Simulation summary

crystal	space group	system	functional	⟨d_NN⟩ [Å]	vertical distance between the film's topmost and bottommost nuclei [Å]	smallest interatomic separation [Å]
MgRuAs	P-62m	(10-10) surface, 17.3 Å film	r²SCAN	2.547	16.10	2.422
Au2Sn3 intermetallic	P6_3/mmc	(0001) surface, t_film = 13.1 Å	r²SCAN	2.818	11.38	2.752